Computed values

Ba<sub>3</sub>Sr<sub>3</sub>Pb<sub>2</sub>SbGe<sub>3</sub> in C2, monoclinic by SevenNet-0 (machine-learned potential) => G<sub>Hill</sub> 11.70 GPa, VRH Young's modulus 31.01 GPa, ν<sub>H</sub> 0.325, speed of sound (longitudinal, polycrystalline) 2.871 km/s, transverse wave speed c<sub>T</sub> in a polycrystalline solid 1.463 km/s, Debye temperature (elastic) 147.6 K
CrAg<sub>3</sub>Se<sub>4</sub> in P-43m, cubic by MACE-MPA-0 (machine-learned potential) => G<sub>Hill</sub> 4.98 GPa, VRH Young's modulus 13.71 GPa, elastic stiffness c11 24.83 GPa, elastic stiffness c12 15.23 GPa, elastic stiffness c44 5.11 GPa, ν<sub>H</sub> 0.376
Mo<sub>8</sub>Zn in I4/mmm, tetragonal by PET-OMat-S (machine-learned potential) => G<sub>Hill</sub> 77.41 GPa, VRH Young's modulus 207.5 GPa, elastic stiffness c11 307.9 GPa, elastic stiffness c12 174.7 GPa, elastic stiffness c13 151.8 GPa, elastic stiffness c33 375.7 GPa
C<sub>6</sub>H<sub>18</sub>N<sub>8</sub>O<sub>6</sub>S<sub>2</sub> in P-1, triclinic by MACE-MPA-0+D3(BJ) (machine-learned potential) => G<sub>Hill</sub> 6.48 GPa, VRH Young's modulus 17.25 GPa, ν<sub>H</sub> 0.332
Ni<sub>7</sub>Cu<sub>2</sub> in C2/m, monoclinic by MACE-MPA-0 (machine-learned potential) => G<sub>Hill</sub> 81.60 GPa, VRH Young's modulus 213.1 GPa, ν<sub>H</sub> 0.306, speed of sound (longitudinal, polycrystalline) 5.722 km/s, transverse wave speed c<sub>T</sub> in a polycrystalline solid 3.027 km/s, Debye temperature (elastic) 451.0 K
GdNiO2 in R-3m by MACE-MPA-0 (machine-learned potential) => G<sub>Hill</sub> 47.66 GPa, VRH Young's modulus 125.5 GPa, elastic stiffness c11 164.0 GPa, elastic stiffness c12 62.46 GPa, elastic stiffness c13 84.49 GPa, elastic stiffness c33 273.2 GPa
Li2Sn2Se3 in C2/m by GGA-PBEsol => G<sub>Hill</sub> 16.86 GPa, VRH Young's modulus 41.17 GPa, ν<sub>H</sub> 0.221, speed of sound (longitudinal, polycrystalline) 3.084 km/s, transverse wave speed c<sub>T</sub> in a polycrystalline solid 1.846 km/s, Debye temperature (elastic) 212.6 K
Hg<sub>3</sub>Zn<sub>3</sub>S<sub>2</sub>Se<sub>4</sub> in P3m1, trigonal by PET-MAD-S 1.6 (machine-learned potential) => G<sub>Hill</sub> 19.47 GPa, VRH Young's modulus 52.28 GPa, elastic stiffness c11 79.15 GPa, elastic stiffness c12 42.44 GPa, elastic stiffness c13 37.50 GPa, elastic stiffness c33 108.7 GPa
Ti<sub>6</sub>SnBi<sub>2</sub> in P-62m, hexagonal by r²SCAN => G<sub>Hill</sub> 30.41 GPa, VRH Young's modulus 83.46 GPa, elastic stiffness c11 153.3 GPa, elastic stiffness c12 114.6 GPa, elastic stiffness c13 78.20 GPa, elastic stiffness c33 140.7 GPa
BiGaCl<sub>6</sub> in R-3, rhombohedral by r²SCAN => G<sub>Hill</sub> 18.81 GPa, VRH Young's modulus 46.57 GPa, elastic stiffness c11 50.87 GPa, elastic stiffness c12 10.14 GPa, elastic stiffness c13 22.30 GPa
Sb<sub>6</sub>MoO<sub>12</sub> in R-3, rhombohedral by r²SCAN => G<sub>Hill</sub> 13.40 GPa, VRH Young's modulus 33.67 GPa, elastic stiffness c11 34.07 GPa, elastic stiffness c12 13.68 GPa, elastic stiffness c13 8.11 GPa
VGe<sub>2</sub> in Pnma, orthorhombic by MACE-MPA-0 (machine-learned potential) => G<sub>Hill</sub> 88.95 GPa, VRH Young's modulus 219.9 GPa, ν<sub>H</sub> 0.236, speed of sound (longitudinal, polycrystalline) 6.015 km/s, transverse wave speed c<sub>T</sub> in a polycrystalline solid 3.535 km/s, Debye temperature (elastic) 470.4 K
Sr4Te3 in R-3m by GGA-PBEsol => G<sub>Hill</sub> 14.46 GPa, VRH Young's modulus 36.87 GPa, elastic stiffness c11 45.49 GPa, elastic stiffness c12 17.83 GPa, elastic stiffness c13 17.70 GPa, elastic stiffness c33 48.50 GPa
Rb<sub>2</sub>CsNbO<sub>4</sub> in I-42m, tetragonal by SevenNet-0+D3(BJ) (machine-learned potential) => G<sub>Hill</sub> 9.44 GPa, VRH Young's modulus 25.85 GPa, elastic stiffness c11 51.66 GPa, elastic stiffness c12 25.10 GPa, elastic stiffness c13 28.66 GPa, elastic stiffness c33 33.96 GPa
ordered Ga<sub>0.5</sub>Al<sub>0.5</sub>P<sub>0.5</sub>Sb<sub>0.5</sub> in P-4m2, tetragonal by GGA-PBEsol => G<sub>Hill</sub> 37.19 GPa, VRH Young's modulus 93.95 GPa, elastic stiffness c11 124.0 GPa, elastic stiffness c12 25.90 GPa, elastic stiffness c13 48.30 GPa
Fe<sub>13</sub>Co<sub>2</sub> in C2/m, monoclinic by EAM (force field) => G<sub>Hill</sub> 77.74 GPa, VRH Young's modulus 203.2 GPa, ν<sub>H</sub> 0.307, speed of sound (longitudinal, polycrystalline) 5.896 km/s, transverse wave speed c<sub>T</sub> in a polycrystalline solid 3.112 km/s, Debye temperature (elastic) 457.1 K
NaGaGeSe4 in I-4, on the lattice of AgGaGeSe4 by GGA-PBEsol => G<sub>Hill</sub> 9.16 GPa, VRH Young's modulus 25.33 GPa, elastic stiffness c11 42.51 GPa, elastic stiffness c12 26.69 GPa, elastic stiffness c13 36.11 GPa
B<sub>3</sub>Al<sub>5</sub>As<sub>3</sub>Sb<sub>5</sub> in R3m, rhombohedral by r²SCAN => G<sub>Hill</sub> 42.01 GPa, VRH Young's modulus 105.3 GPa, elastic stiffness c11 122.2 GPa, elastic stiffness c12 42.79 GPa, elastic stiffness c13 35.93 GPa, elastic stiffness c33 169.6 GPa
Ti<sub>2</sub>Co<sub>4</sub>GeAl in P4/mmm, tetragonal by MACE-MPA-0 (machine-learned potential) => G<sub>Hill</sub> 68.55 GPa, VRH Young's modulus 183.1 GPa, elastic stiffness c11 273.5 GPa, elastic stiffness c12 118.7 GPa, elastic stiffness c13 167.2 GPa, elastic stiffness c33 215.3 GPa
Sr<sub>2</sub>MgPb<sub>3</sub> in Cm, monoclinic by GGA-PBEsol => G<sub>Hill</sub> 14.18 GPa, VRH Young's modulus 37.21 GPa, ν<sub>H</sub> 0.312, speed of sound (longitudinal, polycrystalline) 2.684 km/s, transverse wave speed c<sub>T</sub> in a polycrystalline solid 1.403 km/s, Debye temperature (elastic) 147.9 K
KBiN<sub>2</sub> in Fd-3m, cubic by PET-OMAD-S (machine-learned potential) => G<sub>Hill</sub> 9.52 GPa, VRH Young's modulus 26.42 GPa, elastic stiffness c11 42.10 GPa, elastic stiffness c12 37.51 GPa, elastic stiffness c44 21.95 GPa, ν<sub>H</sub> 0.387
Zn2SiSe4 in Fd-3m by DFT-LDA => G<sub>Hill</sub> 26.48 GPa, VRH Young's modulus 71.87 GPa, elastic stiffness c11 100.5 GPa, elastic stiffness c12 75.67 GPa, elastic stiffness c44 43.70 GPa, ν<sub>H</sub> 0.357
InAl3S4 in P63mc by MACE-MPA-0+D3(BJ) (machine-learned potential) => G<sub>Hill</sub> 16.26 GPa, VRH Young's modulus 41.17 GPa, elastic stiffness c11 83.52 GPa, elastic stiffness c12 30.10 GPa, elastic stiffness c13 11.35 GPa, elastic stiffness c33 30.93 GPa
Ga<sub>4</sub>Al<sub>3</sub>As<sub>7</sub> in P1, triclinic by SevenNet-0+D3(BJ) (machine-learned potential) => G<sub>Hill</sub> 29.81 GPa, VRH Young's modulus 78.09 GPa, total energy with respect to the C2 configuration with 62% unlike-atom pairs 0.932 meV/atom, ν<sub>H</sub> 0.310, Vickers hardness (empirical model) 4.501 GPa, speed of sound (longitudinal, polycrystalline) 4.854 km/s
Hf<sub>2</sub>TiBi in Cmcm, orthorhombic by PET-MAD-S 1.6 (machine-learned potential) => G<sub>Hill</sub> 28.78 GPa, VRH Young's modulus 77.42 GPa, ν<sub>H</sub> 0.345, speed of sound (longitudinal, polycrystalline) 3.271 km/s, transverse wave speed c<sub>T</sub> in a polycrystalline solid 1.591 km/s, Debye temperature (elastic) 188.8 K
Pb<sub>2</sub>CdSnTe<sub>4</sub> in Imma, orthorhombic, Imma configuration, 62% heteroatomic pairs by PET-OMat-S (machine-learned potential) => G<sub>Hill</sub> 17.52 GPa, VRH Young's modulus 45.83 GPa, largest normal-mode wavenumber at the simulation cell's Brillouin-zone center 116.5 cm⁻¹, configurational energy (Cmmm ordering taken as zero) -9.890 meV/atom, ν<sub>H</sub> 0.308, speed of sound (longitudinal, polycrystalline) 2.952 km/s
NbVB2 in P-1 by PET-OMat-S (machine-learned potential) => G<sub>Hill</sub> 195.3 GPa, VRH Young's modulus 466.9 GPa, largest normal-mode wavenumber at the simulation cell's Brillouin-zone center 810.8 cm⁻¹, configurational energy (Amm2 ordering taken as zero) 14.80 meV/atom, ν<sub>H</sub> 0.196, speed of sound (longitudinal, polycrystalline) 8.859 km/s
Nb<sub>3</sub>WCo<sub>2</sub>Ge<sub>3</sub> in Amm2, orthorhombic by SevenNet-l3i5 (machine-learned potential) => G<sub>Hill</sub> 62.37 GPa, VRH Young's modulus 169.3 GPa, ν<sub>H</sub> 0.357, speed of sound (longitudinal, polycrystalline) 5.370 km/s, transverse wave speed c<sub>T</sub> in a polycrystalline solid 2.529 km/s, Debye temperature (elastic) 342.8 K
ordered Mg<sub>0.2</sub>Zn<sub>0.8</sub>S<sub>0.8</sub>Se<sub>0.2</sub> in Imm2, orthorhombic by PET-MAD-S 1.6 (machine-learned potential) => G<sub>Hill</sub> 30.20 GPa, VRH Young's modulus 79.05 GPa, ν<sub>H</sub> 0.309, speed of sound (longitudinal, polycrystalline) 5.264 km/s, transverse wave speed c<sub>T</sub> in a polycrystalline solid 2.769 km/s, Debye temperature (elastic) 335.3 K
C<sub>4</sub>HP<sub>5</sub> in P2<sub>1</sub>/c, monoclinic by rVV10 => G<sub>Hill</sub> 5.44 GPa, VRH Young's modulus 14.05 GPa, ν<sub>H</sub> 0.290
Ga4C3 in R-3m, on the lattice of Al4C3 by r²SCAN => G<sub>Hill</sub> 124.3 GPa, VRH Young's modulus 312.2 GPa, elastic stiffness c11 394.6 GPa, elastic stiffness c12 152.0 GPa, elastic stiffness c13 102.5 GPa
TaPt<sub>4</sub>Ni<sub>4</sub> in I4/mmm, tetragonal by EAM (force field) => G<sub>Hill</sub> 62.84 GPa, VRH Young's modulus 171.7 GPa, elastic stiffness c11 317.0 GPa, elastic stiffness c12 136.0 GPa, elastic stiffness c13 188.9 GPa, elastic stiffness c33 264.2 GPa